First-principles data

Calculations on cubic AlRuVTa (110) (F-43m) (film 4.4 angstroms in thickness) with DFT (PBEsol) yield a total magnetic moment per atom of 0.52 μ_B/atom.
With SCAN+rVV10, we obtain for tetragonal In4Sr3BaP4 (I4mm) (remark: doubtful: it includes the strain energy of another functional's geometry) a mixing energy relative to SrInP and BaInP in the P4/nmm structure of 10.70 meV per atom.
Calculations on a neutral aluminum monovacancy (V_Al) (site 2 of 2) in orthorhombic Al3GaIn2Sb6 (Pmm2) (48-atom supercell, elemental reference states) with r2SCAN+rVV10 (remark: doubtful) yield an energy of formation of 2.62 eV.
With DFT (r2SCAN), we obtain for hexagonal Zn6Nb2Ti (P6/mmm) a DOS near E_F (about ±0.4 eV) of 0.522 states/eV per atom.
Calculations on an atomically thin sheet of monoclinic Pt3SnS4Se4 (Cm) (number of layers: 2) with rVV10 yield an energy of cleavage of 0.43 J m-2.
Calculations on monoclinic Ti4CO5 (100) (C2/m) (film 12.2 angstroms in thickness) with DFT (LDA) (remark: doubtful) yield a vacuum work function of 3.79 eV.
With DFT (PBEsol), we obtain for a substitutional arsenic impurity at the tellurium site (As_Te) (next to 1 Cd, 2 Mg and 1 Zn) in monoclinic Zn2CdMgTe4 (Pm) (As doping level: 12.5%) (remark: doubtful) a cell spin magnetic moment of 0.161 μB and a highest spin moment of any atom of 0.031 μB.
Calculations on a substitutional thallium impurity at the gallium site (Tl_Ga) (5-fold site) in orthorhombic Al4Ga3CuBa2 (C222) (on 1 of 9 sublattice sites) with r2SCAN+SOC (remark: doubtful: it includes the strain energy of another functional's geometry) yield an energy of substitution of 0.44 eV.
Calculations on rhombohedral Co4Ir3 (11-20) (R-3m) (film 5.2 angstroms in thickness) with DFT (PBEsol) yield a vacuum work function of 4.90 eV.
Calculations on the (111) surface of Pd2P (Fm-3m) (9.8 Å film) with hybrid DFT (HSE06) yield a vacuum work function of 4.38 eV.
Calculations on an atomically thin sheet of monoclinic TlHCl2 (P21/m) (1L) with rVV10 yield an IP of 6.88 eV.
Calculations on hexagonal Al3Cu2NiY3 (10-10) (P-62m) (film 18.0 angstroms in thickness) with PET-OMat-S (machine-learned potential) yield a surface energy σ of 1.26 J m-2.
Calculations on a neutral tellurium monovacancy (V_Te) in tetragonal AlGaCu2Te4 (I-42m) (32-atom supercell, elemental reference states) with DFT (LDA) (remark: doubtful: it includes the strain energy of another functional's geometry) yield an energy of formation of 2.85 eV.
With DFT (r2SCAN), we obtain for tetragonal Ni2HfB2 (I4/mmm) a V/N of 10.1 Å3/atom.
With hybrid DFT (HSE06), we obtain for Ti2Al3 (I4/mmm) a DOS near E_F (about ±0.2 eV) of 0.673 states/eV per atom.
Calculations on rhombohedral NpO2F2 (R-3m) with r2SCAN+D3(BJ) (remark: doubtful) yield a harmonic average of the effective mass of holes over crystal directions of 9.025 mₑ.
With r2SCAN+D3(BJ)-ATM, we obtain for a neutral nitrogen monovacancy (V_N) (next to 4 Y and 2 Zr) in rhombohedral Zr3Y5N8 (R-3m) (32-site supercell) a DOS near E_F (about ±0.4 eV) of 0.233 states/eV per atom.
Calculations on triclinic Ga2Al4AsP5 (P1) with MS2 yield a harmonic average of the effective mass of holes over crystal directions of 0.395 mₑ and a mixing energy relative to Ga6AsP5 and Al6AsP5 in the R3 structure of 1.859 meV per atom.
With r2SCAN+D3(BJ), we obtain for neutral fluorine at an interstitial site (F_i) in trigonal Pt3TeS3Se2 (P3m1) (36-site supercell) a max. displacement of host atoms of 0.377 Å.
With DFT (PBEsol), we obtain for tetragonal CoIr4 (110) (I4/m) (film 8.4 angstroms in thickness) a total magnetic moment per atom of 0.35 μ_B/atom.
With hybrid DFT (HSE06), we obtain for the (100) surface of HfS (I41md) (11.8 Å film) an IP of 4.25 eV.
Calculations on a substitutional platinum impurity at the chromium site (Pt_Cr) in rock-salt CrN (Fm-3m) (on 1 of 16 sublattice sites) with r2SCAN+rVV10 (remark: not the ground state) yield a DOS near E_F (about ±0.4 eV) of 0.222 states/eV per atom, a spin polarisation near the Fermi level of 51.26 %, a cell spin magnetic moment of 45.46 μB and a highest spin moment of any atom of 2.702 μB.
Calculations on orthorhombic CuCsS (100) (Cmcm) (film 7.9 angstroms in thickness) with optPBE-vdW yield an electron affinity χ of 2.98 eV.
With DFT (PBEsol), we obtain for tetragonal HgAg2GeTe4 (100) (I-42m) (film 9.5 angstroms in thickness) an electron affinity χ of 4.84 eV.